Computed values

When interstitial hydrogen near the SiO2-on-Si0.75Ge0.25(110) interface, Si0.75Ge0.25 strained to Si (0.6 Å into the Si0.75Ge0.25 from interface 2, bonded to 1 O at charge +1, bonded to 1 Si at charge -1) is calculated with r2SCAN (remark: one site in one model; a metastable level in HSE06; its depth differs with its charge; the same calculation in HSE06 missed its lab check), the Fermi level position above the Si0.75Ge0.25 VBM where the stable charge state changes between +1 and 0 is 0.47 eV.
We ran HSE06 on a Si dangling bond (backed by two Ge and one Si) with B in place of the Si near the interface of HfO2/SiO2 on Si0.75Ge0.25(001) strained to Si (0.6 Å inside Si0.75Ge0.25 from its lower (001) interface with SiO2 (interface 4)) (remark: one site in one model; this method missed its lab check) and found that its Fermi level position above the Si0.75Ge0.25 VBM where the stable charge state changes between 0 and -1 is 0.63 eV.
We ran r2SCAN on a Ge vacancy near the interface of pseudomorphic Si0.75Ge0.25 on Si(001) (0.7 Å into the Si0.75Ge0.25 from interface 1, at a site bonded to 4 Si) (remark: one site in one model; the defect moves or rebonds away from this site; the same calculation in HSE06 missed its lab check) and found that its Fermi level position above the Si0.75Ge0.25 VBM where the stable charge state changes between -1 and -2 is 0.53 eV.